Computed values

| Formula | Symmetry | Case | Functional | Result | experiment |
|---|---|---|---|---|---|
| B2 RhMg | - | (110) face, 11.0-Å-thick slab | GGA-PBE | vacuum work function 4.31 eV | - |
| NbTiZrN3 | Imm2 | - | PET-OMAD-S (machine-learned potential) | average volume per atom 10.6 A^3/atom | - |
| NiNbSi | P42/mmc | - | GGA-PBE | enthalpy of formation -0.11 eV/atom | - |
| TiO2(B) | C2/m | (100) surface, 11.7 Å film | revPBE | ionization energy 7.28 eV | TiO2 (phase not stated): ionisation energy 7.3 eV |
| m-TaS3 | - | - | optB88-vdW | electronic DOS in a window of about ±0.4 eV centered on the Fermi energy 0.123 states/eV per atom | - |
| Sb2Se2Te | R3m | freestanding sheet, 2 layers thick | PBE+D3(BJ) | average nearest-neighbor distance ⟨d_NN⟩ 2.908 Å; height difference Δz between the highest and lowest atoms 16.58 Å; average layer-to-layer distance 9.618 Å | - |
| RuNi3Si8 | Pm-3m | neutral nickel vacancy (V_Ni), 24 atoms/cell | rSCAN | electronic DOS in a window of about ±0.4 eV centered on the Fermi energy 0.233 states/eV per atom | - |
| PdCoGeSi | P21 | - | GGA-PBE | electronic DOS in a window of about ±0.2 eV centered on the Fermi energy 0.500 states/eV per atom | - |